Calculated properties

Crystal  Symmetry  System  Functional  E_vac − EF [eV]
L12 Pd3Fe  Pm-3m  (111) surface, 6.6 Å film  GGA-PBEsol  5.16